Task: estimate the r2SCAN+D3(BJ) result for Mo substituting for Sc (site 1 of 2) in Sc2S3 (Fddd) (1 in 16).
Answer: total spin magnetic moment of the cell 3 μB and largest single-site spin moment (m_max) 2.072 μB

Q: What does r²SCAN give for a neutral Ti vacancy defect (VTi) in francium titanium selenide (Fr4TiSe4) (I-42m) (36-site supercell, all Δμ = 0 relative to the elemental phases)?
A: The energy of formation is 8.13 eV.

Q: What does PET-OMat-S (machine-learned potential) give for HI2K (I4/mcm)?
A: The cell volume per atom is 37.1 Å³/atom.

Q: What does HISS give for Mn incorporated on the Rh sublattice (MnRh) in intermetallic IrRh2Pt (P4/mmm) (1-in-16 replacement) (remark: doubtful)?
A: The total spin magnetic moment of the cell is 2.341 μB.

Task: estimate the r²SCAN result for the (110) surface plane of platinum palladium telluride (PtPdTe4) (C2/m) (film 7.9 angstroms in thickness).
Answer: calculated band gap 0.00 eV

Q: What does TM give for BiLa2Mg2OSb (Cmcm) (remark: doubtful: it includes the strain energy of another functional's geometry)?
A: The ΔE_mix vs. I4/mmm Mg2La2Sb2O and I4/mmm Mg2La2Bi2O is 2.572 meV atom⁻¹.

Task: estimate the r²SCAN result for Sc substituting for Pb in pyrite-type PbO2 (Pa-3) (1 in 8) (remark: doubtful).
Answer: total spin magnetic moment of the cell 1 μB

Q: What does PET-OMat-S (machine-learned potential) give for a neutral Si-on-C antisite in SnSi4CGe4 (I-4m2) (50-atom cell, from the pure elements)?
A: The energy of formation is -2.52 eV.

Q: What does r²SCAN give for Ge incorporated on the Ti sublattice (GeTi) in Cr3Si-type PtTi3 (1-in-24 replacement)?
A: The substitution energy E_sub is -0.12 eV.

Q: What does PBEsol give for manganese iron silicide (Mn3Fe8Si5) (Pm-3m)?
A: The cell volume per atom is 10.4 Å³/atom.

Q: What does HSE06 give for the (010) surface of LiCaGaN2 (P21/c) (3.4 Å film)?
A: The average nearest-neighbour interatomic distance is 1.952 angstrom, the film thickness measured between the outermost atomic centers is 2.396 angstrom and the min. internuclear distance is 1.837 angstrom.

Task: estimate the r2SCAN+D3(BJ) result for vanadium incorporated on the Ta sublattice (site 2 of 2) in 4Hb-tantalum diselenide (with 25% vanadium).
Answer: a 3.448 angstrom, average bond length at the dopant site (6 nearest neighbors) 2.519 angstrom and relative change in volume per atom -1.541 %